Computed values

Task: estimate the PBEsol+U+SOC result for InCu2Er (space group Fm-3m, #225).
Answer: magnetization M 0.72 μB/atom

Q: What does HISS give for a slab model of the (010) surface of Ni2Pt (t ≈ 11 Å, outermost Ni atoms replaced with Pd) (remark: doubtful: the cells may be in different spin or electronic states, so their differences needn't come from the stated change)?
A: The work function φ is 5.18 eV.

Q: What does TASK give for the ordered Cs0.5K0.5CdSb(11-20) surface (space group P-3m1, #164) (slab thickness = 4.8 Å)?
A: The electron affinity is 0.77 eV.

Task: estimate the r²SCAN result for a slab model of the (100) surface of Cu8Pd (~12 Å thick ({110} of the parent cubic lattice)).
Answer: calculated bandgap energy 0.00 eV

Task: estimate the MACE-MPA-0 (machine-learned potential) result for the Ga-III(110) surface (space group I4/mmm, #139) (slab thickness = 6.0 Å).
Answer: surface formation energy 0.51 J/m^2
Experimentally, Ga (Cmce) has a mean surface energy of 0.77 J/m² (293 K).

Q: What does r²SCAN give for Al substituting for Ni in HfNiP (space group P-6m2) (1 in 12)?
A: The substitution energy E_sub is 2.09 eV.

Task: estimate the optPBE-vdW result for bromine incorporated on the selenium sublattice (BrSe) (site 3 of 5) in ordered Cd0.875Zn0.125Se0.625Te0.375 (space group P3m1, #156) (1 in every 15 substituted) (remark: doubtful: it includes the strain energy of another functional's geometry).
Answer: substitution energy E_sub 0.07 eV

Task: estimate the OFR2 result for neutral hafnium on the bismuth site (HfBi) in Bi2ZnZr3Hf3 (space group P31m, #157) (supercell size: 27 atoms).
Answer: electronic density of states near the Fermi level (within about 0.4 eV) 0.734 states/eV per atom

Task: estimate the r²SCAN result for nitrogen incorporated on the oxygen sublattice (NO) (site 7 of 7) in MnCaP2O7 (space group P-1, #2) (1 in every 28 substituted).
Answer: total magnetization of the cell 19 μB and largest atomic spin magnetic moment 4.589 μB

Q: What does PET-OMAD-S (machine-learned potential) give for the (010) surface of PbSnS2 (space group C2/m) (4.1 Å film)?
A: The surface formation energy is 0.23 J/m^2.

Q: What does rSCAN give for 3R-TiLiS2?
A: The electronic density of states near the Fermi level (within about 0.4 eV) is 0.536 states/eV per atom.

Task: estimate the optB88-vdW result for ruthenium incorporated on the vanadium sublattice (Ru(V)) (site 1 of 3) in V5S8 (space group C2/m, #12) (1 in every 10 substituted).
Answer: electronic density of states near the Fermi level (within about 0.4 eV) 0.622 states/eV per atom, near-EF spin polarization 10.52 %, total magnetization of the cell 1.583 μB and largest atomic spin magnetic moment 1.435 μB

Task: estimate the HSE06 result for neutral tin on the zinc site (SnZn) in ordered Ba0.5Ca0.5ZnSn (space group P-3m1, #164) (24 atoms per supercell, pure elements as reference) (remark: doubtful: it includes the strain energy of another functional's geometry).
Answer: formation energy 0.48 eV

Q: What does r²SCAN give for Bi substituting for Sb in Ni2Sn2Sb (space group P-1) (1 in 6)?
A: The substitution energy E_sub is 0.48 eV.

Task: estimate the r²SCAN result for Lu2Ba3O6 (space group I4/mmm, #139).
Answer: CBM effective mass 1.13 mₑ

Q: What does TASK give for the (100) surface of CuNiO2 (space group C2/m) (7.2 Å film)?
A: The magnetization M is 0.66 μB/atom.